Calculated properties

According to LAK on r2SCAN geometries, an O atom (neighbours In at 2.08 Å (which has 4 O), In at 2.12 Å (6 O), Zn at 2.24 Å (5 O), In at 2.25 Å (6 O); 2.97 Å from the defect) at an O vacancy (charge +1; the missing O was bonded to 3 In; nearest metals In at 1.8 Å, In at 2.0 Å, In at 2.2 Å, In at 3.6 Å and In at 3.6 Å) in a-InZnO (In:Zn = 5:1) (remark: not checked against measurements; a learned potential made the glass; this form is never the stable one in HSE06) has an isotropic ¹⁷O hyperfine coupling of -25.3 MHz, a principal ¹⁷O hyperfine value (smallest in size) of -14.4 MHz, a principal ¹⁷O hyperfine value (middle in size) of -14.7 MHz and a principal ¹⁷O hyperfine value (largest in size) of -46.7 MHz.
At the harmonic transition-state theory on r2SCAN+rVV10//rev-vdW-DF2 level, the decomposition of surface-bound Al(CH₃)₂ClI to surface-bound Al(CH₃)ClI and CH₃ on aluminum-terminated Al₃Ti(110) (remark: the same calculation in rev-vdW-DF2 missed its lab check on barriers; further bonds break past the saddle) shows a log10 of the forward rate constant in s⁻¹ (200 °C) of 1.1, a log10 of the forward rate constant in s⁻¹ (300 °C) of 3.3, a log10 of the forward rate constant in s⁻¹ (400 °C) of 4.8 and a log10 of the backward rate constant in s⁻¹ (300 °C, per site at unit coverages) of -0.6.
At the transition-state theory on HSE06-D3(BJ)//r2SCAN+rVV10 level, the reaction O-H* + HfCp(NMe2)3 → O-Hf(C5H5)(NMe2)2* + HNMe2 (HfCp(NMe2)3 = (cyclopentadienyl)tris(dimethylamido)hafnium) at a full inhibitor layer of butylamine (bound by BuNH2 + OH* → C4H10N* + H2O; 4.2 per nm²) on amorphous HfO2 with 6.7 OH per nm² (1.19 nm² cell, gas at 10 Pa) (remark: not checked against measurements; a higher saddle may lie on the way; a spectator ligand has slipped on or left its metal; a surface atom is drawn up, over an unknown barrier; from a constrained structure, not a true saddle; one patch of a glass that a learned potential made; the separated products may be too high; the true top may be higher; with estimated vibrations) shows a log10 of the net rate per site in s⁻¹, ignoring competing reactions (150 °C) of -36.4, a log10 of the net rate per site in s⁻¹, ignoring competing reactions (250 °C) of -30.9 and a log10 of the net rate per site in s⁻¹, ignoring competing reactions (350 °C) of -27.1.
According to RPBE//r2SCAN+rVV10, the removal of one surface atom as SiF4(g) on initially bare Si0.5Ge0.5(100), with buckled dimers (p(2×2)), after adsorbing 13.1 F per nm² (1.23 nm² slab cell) (remark: not checked against measurements; a rebuilt layer, which a real surface needn't reach; an upper bound; one random arrangement of the alloy) has a removal energy (at the easiest site found, with any ligands taken from the surface) of 0.44 eV.
According to r2SCAN+rVV10, the reaction [C2H3O2]* + Mo(MeCp)(CO)2(NO) → [C2H3O2]Mo(MeCp)(CO)(NO)* + CO (Mo(MeCp)(CO)2(NO) = dicarbonyl(methylcyclopentadienyl)(nitrosyl)molybdenum) at a full inhibitor layer of acetic acid (bound by AcOH → C2H3O2* + ½ H2; 5.6 per nm²) on clean (100)-oriented TiN surface (in-plane cell area 1.78 nm²) (remark: not checked against measurements; a higher saddle may lie on the way; an unconfirmed saddle; other bonds change too) has a transition-state energy (relative to the separated reactants) of 1.74 eV and an activation barrier (from the adsorbed state) of 2.25 eV.
According to PBE0-D3(BJ)//ωB97X-D3(BJ), the gas-phase electron-impact dissociative ionization e + SiOI₂ → SiI₂⁺ + O + 2e (remark: not checked against measurements) has a thermochemical threshold energy at 0 K of 13.93 eV.
At the transition-state theory on r2SCAN+rVV10 level, the reaction Si-CH3 + NH3 → Si-NH2 + CH4 of one molecule with one Si-CH3 bond in amorphous hydrogenated silicon carbonitride (a-SiCN:H) containing 39 at.% hydrogen (Si₃₆N₂₂C₂₈H₅₄ model) (one site picked for a low-lying product, d(Si–C) = 1.85 Å, attacked Si bound to 2 N + 2 C, leaving C to 3 H + 1 Si, ∠Si–C–X = 108°, 110°, 114°) (remark: not checked against measurements; the glass is a bond-switching model; no tunnelling or back reaction) shows a log10 of the prefactor in s⁻¹ (including the zero-point term, 900 °C) of 12.1.
According to ωB97M-V//ωB97X-D3(BJ), the gas-phase dissociative ionization e⁻ + MoO2(acac)2 → MoO(acac)2⁺ + O + 2 e⁻ (acac: acetylacetonato) (remark: not checked against measurements) has a thermochemical threshold energy at 0 K of 10.69 eV.
According to PBEsol ΔSCF on r2SCAN+rVV10 geometries, a surface Si atom (bonded to 3 Si, and to Sn of the adsorbate; 0.3 Å below the adsorbate-free surface's top heavy atom) beside reacted SnCl4 (split into Cl2Sn (on Si) and 2 × Cl (on Si)) on Si(100)-p(2×2) (clean, buckled dimers) (surface coverage 0.85 nm⁻²) (remark: its lab check passed, but had no case like this; other products may be lower) has a core-level Si 2p3/2 binding energy (from the vacuum level of the adsorbate-free surface, calibrated to one measured line) of 104.47 eV and a core-level Si 2p3/2 binding-energy shift (relative to the substrate's own line) of 0.13 eV.
According to a collision-limit estimate on ωB97M-V//PBE0-D3(BJ), the gas-phase reaction WF4Cl2 → WF4Cl + Cl (remark: not checked against measurements) has a log10 of an upper bound on the high-pressure rate constant in s⁻¹ (200 °C) of -11.6, a log10 of an upper bound on the high-pressure rate constant in s⁻¹ (300 °C) of -6.5 and a log10 of an upper bound on the high-pressure rate constant in s⁻¹ (400 °C) of -2.8.
According to ωB97X-D3(BJ), the transition state of the gas-phase reaction Ru(C6H6) + C6H5OH → RuH(OC6H5)(C6H6) (singlet path; second reactant: a molecular model of a phenolic hydroxyl; surface modeled: an oxidised carbon mask, or a resist) (remark: another of the model's groups binds in the highest saddle, which may lie too low) has a magnitude of the imaginary frequency of 1408 cm-1, a Ru-C distance (shorter additional bond between the two reactants) of 2.10 Å, a Ru-C Mayer bond order (shorter additional bond between the two reactants) of 0.44, a Ru-C distance (longer additional bond between the two reactants) of 2.27 Å, a Ru-C Mayer bond order (longer additional bond between the two reactants) of 0.51 and a total Hirshfeld charge on the first reactant's atoms of 0.22 e.
According to r2SCAN with a full core hole, an O atom (neighbours In at 2.15 Å (which has 6 O), In at 2.22 Å (6 O), In at 2.26 Å (6 O), In at 2.34 Å (5 O); 3.87 Å from the defect) at an O vacancy (charge +2; the missing O was bonded to 3 In and 1 Zn; nearest metals In at 2.5 Å, In at 2.5 Å, In at 2.6 Å, Zn at 2.7 Å and In at 3.3 Å) in amorphous In-Ga-Zn oxide (In:Ga:Zn = 10:1:1) (1 eV broadening, energy scale calibrated to ZnO's measured peak) (remark: such values missed their lab check; a learned potential made the glass) has an onset of the O K-edge absorption (where the cross-section reaches 0.25 Mb) of 531.58 eV, a centroid of the O K-edge absorption (over 528 to 548 eV) of 537.88 eV, a peak energy of the O K-edge absorption (1st of 3 peaks) of 533.3 eV, a peak energy of the O K-edge absorption (2nd of 3 peaks) of 538.0 eV and a peak energy of the O K-edge absorption (3rd of 3 peaks) of 546.2 eV.
At the ωB97M-V/SMD//B3LYP-D4 level, the aqueous oxidation of the Si-Si bond of SiH2-SiH2 in the ring SiH2(SiH2)3 (a cluster model of amorphous silicon) by H2O2 (microsolvated by 3 additional waters, 1 mol/L etchant, concerted oxidation) (remark: this method missed its lab check) shows a gas-phase electronic part of the Gibbs energy barrier at 25 °C of 39.0 kJ/mol, a continuum solvation part of the Gibbs energy barrier at 25 °C of 28.6 kJ/mol, a zero-point part of the Gibbs energy barrier at 25 °C of -1.4 kJ/mol, a thermal enthalpy part of the Gibbs energy barrier at 25 °C of -0.2 kJ/mol and an entropic (-TΔS) part of the Gibbs energy barrier at 25 °C of 50.2 kJ/mol.
According to transition-state theory on optB88-vdW//r2SCAN+rVV10, the reaction O-H* + SiH3(nBu) → O-SiH2(nBu)* + H2 (SiH3(nBu) = butylsilane) on methylated amorphous SiO2 (a model of SiOCH), with 2.8 Si-CH3 and 1.4 OH per nm² (1.45 nm² cell, gas at 10 Pa) (remark: r2SCAN+rVV10 missed its lab check on sticking probabilities; one patch of a glass that a learned potential made; the slab may have a lower form) has a log10 of the net rate per site in s⁻¹, ignoring competing reactions (150 °C) of -10.9, a log10 of the net rate per site in s⁻¹, ignoring competing reactions (250 °C) of -9.1, a log10 of the net rate per site in s⁻¹, ignoring competing reactions (350 °C) of -7.9 and a log10 of the net rate per site in s⁻¹, ignoring competing reactions (450 °C) of -7.0.
According to r2SCAN ΔSCF on r2SCAN+rVV10 geometries, an F atom (bonded to Zr; one of 4 alike) of gaseous zirconium tetrafluoride (ZrF4) (isolated-molecule calculation) (remark: its lab check passed, but lacked some of these elements) has a core-level F 1s binding energy (from the vacuum level, calibrated to one measured line) of 692.42 eV, a core-level F 1s binding-energy shift (relative to F bonded to H in gaseous HF) of -1.89 eV, an initial-state part of the F 1s shift (relative to F bonded to H in gaseous HF) of 0.20 eV and a final-state (screening) part of the F 1s shift (relative to F bonded to H in gaseous HF) of -2.09 eV.
At the ωB97X-V level, the transition state of the gas-phase protolysis MoF6 + HCOOH → Mo(HCOO)F5 + HF (singlet path) shows a H-F distance (forming bond) of 0.96 Å and a H-F Mayer bond order (forming bond) of 0.88.
According to PBEsol ΔSCF on r2SCAN+rVV10 geometries, a Hf atom (in Cl3Hf; bonded to 3 Cl, and to 2 O of the surface) of the adsorbed product of the step O-H* + HfCl4 → O-HfCl3* + HCl on GaAs(110) with one OH on each surface Ga atom and one H on each surface As atom (surface coverage 0.74 nm⁻²) (remark: not checked against measurements; the surface is metastable, as it has a lower form; the product may have lower forms; less sure for a transition metal in a compound) has a core-level Hf 4f7/2 binding-energy shift (relative to Hf bonded to 4 Cl in gaseous HfCl4) of -2.93 eV.
According to rev-vdW-DF2, Al/Rh-terminated RhAl(110) with adsorbed Rh(CH₃)(PF₃)₂ has a net Bader charge on the adsorbate of -0.77 e, a work function change on adsorption (one adsorbate per 1.77 nm²) of 0.19 eV and a highest harmonic wavenumber of the adsorbate of 3057 cm-1.
At the r2SCAN+rVV10 level, the reaction P-O + HF → P-F + H-O of one molecule with one P-O bond in B/P co-doped amorphous silica (3 B and 2 P per 14 Si, Si₂₈B₆P₄O₇₅ supercell) (at one 1.57 Å bond picked for a low transition state and for a low product, with the attacked P bonded to 4 O, and the leaving O to 1 P and 1 Si at an angle of 151° to the bond) (remark: barely checked against measurements; the glass is a bond-switching model; other bonds change too; probably about 0.2 eV too low, to judge by coupled cluster on molecules; the highest of 2 saddles; the H passes by way of another atom; a higher saddle may lie on the way) shows a transition-state energy (relative to the free gas and the empty glass) of 0.31 eV and an activation barrier (from the molecule's lowest state beside the bond) of 1.01 eV.
At the r2SCAN + Landauer transport level, interstitial H at the Σ3 (112)[1-10] symmetric tilt grain boundary in L12 Al3Sc (solute coverage 0.61 atoms/nm²) (remark: this method missed its lab check on pure metals' clean boundaries; may not be converged) shows a specific resistance added to the clean boundary's of 0.020 fΩ m², a specific resistance of 1.80 fΩ m², a mean electron reflection probability of 50.2 % and a Landauer conductance per area of 0.2796 ×10¹⁵ S/m².
At the DFT-HSE06 level, a carbon monovacancy next to an oxygen atom occupying a carbon lattice site in 3C-SiC [No. 216] (3C polytype, charge +1, spin 1/2, about Cs symmetry, nucleus: Si with 4 C at 1.88 to 1.91 Å, 3.06 Å from the atom with the most spin, mean of 2 alike) (remark: the isotropic part lacks core polarization) shows an isotropic ²⁹Si hyperfine coupling a of -7.91 MHz and an axial ²⁹Si hyperfine coupling b (A∥ = a + 2b) of -1.22 MHz.
At the rev-vdW-DF2 level, CH3O adsorbed on Rh(111) (remark: this method missed its lab check) shows a formation energy (against CH4(g), H2O(g) and H2(g)) of 0.84 eV.
According to LAK on r2SCAN geometries, a Ga atom (bonded to 4 O; to 5 O without the defect; 2.34 Å from the defect) at an O vacancy (charge 0; the missing O was bonded to 1 In, 2 Ga and 1 Zn; nearest metals Zn at 1.5 Å, Ga at 1.7 Å, Ga at 2.3 Å, In at 2.4 Å and Ga at 3.7 Å) in amorphous InGaZnO4 of low density (5.53 g/cm³) (remark: such values missed their lab check; a learned potential made the glass) has a quadrupole coupling C_Q of ⁷¹Ga of 17.8 MHz.
At the r2SCAN+rVV10//rev-vdW-DF2 level, hydrogen transfer from adsorbed Ta(NH₃)Br₅ to the N-terminated ε-TaN(101̄1) surface to form adsorbed Ta(NH₂)Br₅ (remark: the same calculation in rev-vdW-DF2 missed its lab check) shows an activation barrier from the adsorbed reactant of 0.32 eV.
According to PBEsol (partly with r2SCAN force constants) + T-matrix and Boltzmann transport, silicon in an interstitial position in diamond (C) (q = -1, S = 1/2, no scattering by free electrons or holes) (remark: the same calculation in r2SCAN missed its lab check on dopants that give free carriers; leaves out scattering by the defect's spin or reorientation; from a small supercell, whose images affect the defect strongly) has a threshold defect concentration (lowering the lattice thermal conductivity at 300 K by 10%) of 1.2e+18 cm⁻³ and a threshold defect concentration (lowering the lattice thermal conductivity at 300 K by 50%) of 1.7e+19 cm⁻³.
According to optB88-vdW//r2SCAN+rVV10, the reaction SiH2(NEt2)2 → SiH(NEt2)2* + H* (SiH2(NEt2)2 = bis(diethylamino)silane) at a full inhibitor layer of aniline (bound by aniline → C6H6N* + ½ H2; 2.0 per nm²) on clean (110) surface of tungsten (in-plane cell area 1.48 nm²) (remark: not checked against measurements; from a constrained structure, not a true saddle) has a transition-state energy (relative to the separated reactants) of -1.84 eV and a shift of the transition-state energy by the inhibitor (inhibited less uninhibited surface, each at its best site) of 1.45 eV.
At the HSE06 (partly with r2SCAN force constants) + T-matrix and Boltzmann transport level, an arsenic atom occupying a gallium lattice site in β-Ga₂O₃ [No. 12] (1×10²⁰ defects per cm³ on octahedral gallium sites, each of charge +2, ignoring scattering by free electrons and holes) (remark: the same calculation in r2SCAN missed its lab check on dopants that give free carriers; the defect's scattering is probably a little low) shows a mean phonon-defect scattering rate (1.5 THz) of 0.89 ns⁻¹, a mean phonon-defect scattering rate (2 THz) of 5.7 ns⁻¹, a mean phonon-defect scattering rate (3 THz) of 20 ns⁻¹, a mean phonon-defect scattering rate (4 THz) of 55 ns⁻¹ and a mean phonon-defect scattering rate (6 THz) of 63 ns⁻¹.
According to optB88-vdW//rev-vdW-DF2, the dissociation of adsorbed HCN into adsorbed CH and N on Co(0001) (remark: not checked against measurements) has a reaction energy (each species adsorbed separately) of -0.06 eV.
At the ωB97M-V/SMD//B3LYP-D4 level, water attack facilitated by NH₃(aq) on the SiN_x model cluster SiF₃-N(SiH₃)₂ with rupture of the Si–N bond (extra explicit waters: 3, etchant: 1 M, mechanism: associative) (remark: this method missed its lab check) shows an electronic energy of the fourth transition state relative to the separated reactants (Si-N breaks and H transfer) of -56.8 kJ/mol and an electronic energy of the product complex relative to the separated reactants of -140.0 kJ/mol.
At the r2SCAN-D4/SMD//B3LYP-D4 level, the aqueous cleavage of the Si-N bond of Si(NHSiH3)(NH2)2-NH2 (a cluster model of silicon nitride) by water (3 further explicit waters, in pure water, associative path) (remark: this method missed its lab check; the change with temperature is unreliable; ωB97M-V's Si-N barriers are far below those from measured etch rates) shows a log10 of the Eyring rate per bond in s⁻¹ (80 °C, in pure water) of 1.7 and a log10 of the Eyring rate per bond in s⁻¹ (160 °C, in pure water) of 2.2.
According to r2SCAN+rVV10, Ga and Lu co-doped wurtzite AlN (4.17% and 4.17% of cation sites, respectively) (relaxed lattice parameters and positions (zero stress), one Al₄₄Ga₂Lu₂N₄₈ SQS, no configurational averaging) has a mean Born effective charge of Al (perpendicular to c) of 2.55 e, a mean Born effective charge of Al (along c) of 2.70 e, a mean Born effective charge of Ga (perpendicular to c) of 2.56 e, a mean Born effective charge of Ga (along c) of 2.64 e, a mean Born effective charge of Lu (perpendicular to c) of 2.78 e and a mean Born effective charge of Lu (along c) of 3.06 e.
At the scalar-relativistic MP2 level, an isolated pair of neutral O and Pd atoms (lowest electronic state found, relative to the separate atoms) (remark: not checked against measurements) shows an interaction energy (1.3 Å apart) of 5.484 eV, an interaction energy (1.4 Å apart) of 1.261 eV, an interaction energy (1.5 Å apart) of -0.793 eV and an interaction energy (1.6 Å apart) of -1.799 eV.